With r2SCAN+rVV10 on rescaled rev-vdW-DF2 geometries, we obtain for the Pt_Ti defect 1.3 Å beneath the Al-terminated (110) surface of Al$_{3}$Ti (remark: the same calculation in rev-vdW-DF2 missed its lab check on pure metals) a substitution energy E$_{sub}$ (Pt on the Ti site, elemental solid reference states) of -0.15 eV and an energy change on moving the impurity to this site from an equivalent site 4.0 Å below the surface of 0.14 eV. Calculations on W-doped stepped Ru(10$\bar{1}$5) (one dopant atom on the Ru site 3.9 Å below the surface) with RPBE on rescaled rev-vdW-DF2 geometries (remark: the same calculation in rev-vdW-DF2 missed its lab check on pure metals) yield a substitution energy E$_{sub}$ (W on the Ru site, elemental solid reference states) of -0.34 eV. With BEEF-vdW on rescaled rev-vdW-DF2 geometries, we obtain for substitutional Ta at a top-layer Al site of the Al-terminated γ-TiAl(110) surface (indexed on the four-atom unit cell) (remark: the same calculation in rev-vdW-DF2 missed its lab check on pure metals) a substitution energy E$_{sub}$ (Ta on the Al site, elemental solid reference states) of 1.72 eV and an energy change on moving the impurity to this site from an equivalent site 5.5 Å below the surface of 0.64 eV. With RPBE on rescaled rev-vdW-DF2 geometries, we obtain for W substituting for one Mo atom at a depth of 5.0 Å in Si-terminated tetragonal MoSi$_{2}$(112) (remark: the same calculation in rev-vdW-DF2 missed its lab check on pure metals) a substitution energy E$_{sub}$ (W on the Mo site, elemental solid reference states) of 0.47 eV. With r2SCAN+rVV10 on rescaled rev-vdW-DF2 geometries, we obtain for Ga in place of one Ir atom in the top plane of the Ir(100) surface (remark: the same calculation in rev-vdW-DF2 missed its lab check on pure metals; the real surface reconstructs, unlike this one) a substitutional impurity formation energy (μ_Ga set by gaseous GaH$_{3}$ minus 3/2 H$_{2}$, μ_Ir by bulk solid Ir) of -3.02 eV and an energy change on moving the impurity to this site from an equivalent site 3.8 Å below the surface of -1.09 eV. With r2SCAN+rVV10 on rescaled rev-vdW-DF2 geometries, we obtain for Mg in place of one Al atom 2.3 Å below the Al-terminated θ-CuAl2(001) surface (remark: the same calculation in rev-vdW-DF2 missed its lab check on pure metals) a substitution energy E$_{sub}$ (Mg on the Al site, elemental solid reference states) of 0.24 eV and an energy change on moving the impurity to this site from an equivalent site 4.7 Å below the surface of 0.14 eV. Calculations on Al in place of one Ti atom 1.0 Å below the Si-terminated C49-TiSi2(021) surface (axes a < c < b, Al relaxes off the site) with rev-vdW-DF2 (remark: this method missed its lab check on pure metals; the real surface would probably be partly covered by its own adatoms) yield a substitution energy E$_{sub}$ (Al on the Ti site, elemental solid reference states) of 2.06 eV. Calculations on Ni-doped stepped Mo(321) (one dopant atom on the Mo site 4.0 Å below the surface) with RPBE on rescaled rev-vdW-DF2 geometries (remark: the same calculation in rev-vdW-DF2 missed its lab check on pure metals) yield a substitution energy E$_{sub}$ (Ni from FM bulk Ni, Mo to bulk Mo) of 0.80 eV. With BEEF-vdW on rescaled rev-vdW-DF2 geometries, we obtain for Al_Ni in NiSi(010) (Ni/Si-terminated, site depth 3.3 Å) (axes chosen so that b < a < c) (remark: the same calculation in rev-vdW-DF2 missed its lab check on pure metals) a ΔE for host + Al(s) → host with Al replacing one Ni + Ni(s, ferromagnetic) of 1.82 eV and an energy change on moving the impurity to this site from an equivalent site 5.0 Å below the surface of -0.06 eV. Calculations on Si-terminated MnP-type RhSi(011) with one Si atom replaced by Mg at a depth of 4.2 Å (axes chosen so that b < a < c) with BEEF-vdW on rescaled rev-vdW-DF2 geometries (remark: the same calculation in rev-vdW-DF2 missed its lab check on pure metals) yield a substitution energy E$_{sub}$ (Mg on the Si site, elemental solid reference states) of 1.43 eV. Calculations on the P_Ta defect 4.0 Å beneath the Al-terminated (110) surface of Al$_{3}$Ta (relaxed P position: off-site) with RPBE on rescaled rev-vdW-DF2 geometries (remark: the same calculation in rev-vdW-DF2 missed its lab check on pure metals) yield a substitutional impurity formation energy (μ_P set by gaseous PH$_{3}$ minus 3/2 H$_{2}$, μ_Ta by bulk solid Ta) of 2.15 eV. With r2SCAN+rVV10 on rescaled rev-vdW-DF2 geometries, we obtain for Ga_Al in RuAl(110) (Al/Ru-terminated, site depth 2.1 Å) (remark: the same calculation in rev-vdW-DF2 missed its lab check on pure metals; the slab may have a lower magnetic state) a substitutional impurity formation energy (μ_Ga set by gaseous GaH$_{3}$ minus 3/2 H$_{2}$, μ_Al by bulk solid Al) of -0.83 eV and an energy change on moving the impurity to this site from an equivalent site 4.2 Å below the surface of 0.03 eV.